FeCoMnNi [Pmmm, No. 47] by DFT-PBEsol -> ρ_calc 9.147 g/cm^3, average nearest-neighbor distance ⟨d_NN⟩ 2.442 Å, unit-cell edge length a 3.453 Å, lattice parameter b 3.455 Å, cell parameter along the c axis 3.476 Å, mean Mn-site bond distance (CN = 12) 2.447 Å
HfCr2Ta3N6 [Pmm2, No. 25] by DFT-PBE -> ρ_calc 12.03 g/cm^3, average nearest-neighbor distance ⟨d_NN⟩ 2.160 Å, unit-cell edge length a 3.093 Å, lattice parameter b 4.337 Å, cell parameter along the c axis 9.359 Å, mean Cr-site bond distance (CN = 6) 2.165 Å
ZrSi3Ge4 [P3m1] by DFT-PBE -> ρ_calc 4.077 g/cm^3, average nearest-neighbor distance ⟨d_NN⟩ 2.453 Å, unit-cell edge length a 3.994 Å, cell parameter along the c axis 13.74 Å, mean Zr-site bond distance (CN = 4) 2.657 Å
As2CoNiO6 [P4mm, No. 99] by DFT-PBEsol -> ρ_calc 5.733 g/cm^3, average nearest-neighbor distance ⟨d_NN⟩ 1.890 Å, unit-cell edge length a 3.541 Å, cell parameter along the c axis 8.395 Å, mean first-shell distance ⟨R⟩ for the As site 2.269 Å
AuGaF4 [Cmmm, No. 65] by r²SCAN+D3(BJ) -> ρ_calc 6.497 g/cm^3, average nearest-neighbor distance ⟨d_NN⟩ 1.969 Å, unit-cell edge length a 7.588 Å, lattice parameter b 7.906 Å, cell parameter along the c axis 2.920 Å, mean Ga-site bond distance (CN = 6) 1.900 Å
SrCd3Se4 [Pm-3m, No. 221] by DFT-PBE -> ρ_calc 5.952 g/cm^3, average nearest-neighbor distance ⟨d_NN⟩ 2.956 Å, unit-cell edge length a 5.912 Å, mean Sr-site bond distance (CN = 6) 2.956 Å
Ba2SrRu3O9 [P4/mmm, No. 123] by DFT-PBEsol -> ρ_calc 7.202 g/cm^3, average nearest-neighbor distance ⟨d_NN⟩ 2.135 Å, unit-cell edge length a 3.966 Å, cell parameter along the c axis 11.87 Å, mean Ru-site bond distance (CN = 6) 1.982 Å
ordered In0.5Al0.5Bi [Pmmm, No. 47] by DFT-PBE -> ρ_calc 8.143 g/cm^3, average nearest-neighbor distance ⟨d_NN⟩ 3.085 Å, unit-cell edge length a 3.386 Å, lattice parameter b 5.464 Å, cell parameter along the c axis 6.169 Å, mean Bi-site bond distance (CN = 8) 3.225 Å
TaVO4 [Cmmm, No. 65] by DFT-PBE -> ρ_calc 7.255 g/cm^3, average nearest-neighbor distance ⟨d_NN⟩ 2.003 Å, unit-cell edge length a 6.617 Å, lattice parameter b 6.743 Å, cell parameter along the c axis 3.035 Å, mean Ta-site bond distance (CN = 6) 2.006 Å
RbLiO [P63/mmc, No. 194] by DFT (LDA) -> ρ_calc 4.217 g/cm^3, average nearest-neighbor distance ⟨d_NN⟩ 2.275 Å, unit-cell edge length a 3.404 Å, cell parameter along the c axis 8.509 Å, mean Rb-site bond distance (CN = 12) 2.896 Å
Sn2CGe [R3m, No. 160] by DFT-PBEsol -> ρ_calc 6.801 g/cm^3, average nearest-neighbor distance ⟨d_NN⟩ 2.240 Å, unit-cell edge length a 3.223 Å, cell parameter along the c axis 26.21 Å, mean first-shell distance ⟨R⟩ for the Sn site 2.941 Å
ordered GeS0.5Te0.5 [P4/mmm, No. 123] by DFT-PBE -> ρ_calc 5.280 g/cm^3, average nearest-neighbor distance ⟨d_NN⟩ 2.883 Å, unit-cell edge length a 4.077 Å, cell parameter along the c axis 5.768 Å, mean Ge-site bond distance (CN = 6) 2.883 Å
Li3Ge [Fm-3m, No. 225] by DFT-PBEsol -> ρ_calc 2.601 g/cm^3
Ge2InGaTe5 [P3m1, No. 156] by rev-vdW-DF2 -> ρ_calc 6.282 g/cm^3, average nearest-neighbor distance ⟨d_NN⟩ 2.887 Å, unit-cell edge length a 4.198 Å, cell parameter along the c axis 16.76 Å, mean In-site bond distance (CN = 6) 3.018 Å
4H-SiC [P63mc], started as P63mc by rev-vdW-DF2 -> ρ_calc 3.187 g/cm^3, average nearest-neighbor distance ⟨d_NN⟩ 1.891 Å, unit-cell edge length a 3.089 Å, cell parameter along the c axis 10.12 Å, minimum distance from Si to any other atom 1.890 Å [experiment: density 3.21 g/cm³ (4-layer polytype, ceramic, sintered, mixed 4H/6H, powder with 0.6 wt% O), a = 3.079, c = 10.073 Å (4H)]
LuTaN2F2 [P-4m2] by DFT-PBE -> ρ_calc 9.633 g/cm^3, unit-cell edge length a 3.633 Å, cell parameter along the c axis 5.511 Å